Computed values

ordered SrTe0.5Se0.5 (R-3m, #166)
functional: r²SCAN+rVV10
C11: 74.2 GPa
C12: 20.7 GPa
C13: 28.4 GPa
C33: 66.9 GPa
C44: 35.2 GPa
C14: 10.7 GPa